Computed values

EAM (force field) gives the Ag-Cu-Ti compound AgCuTi2 (P3m1, trigonal) a lowest optical phonon at the zone centre (negative if imaginary) of 65.23 cm⁻¹.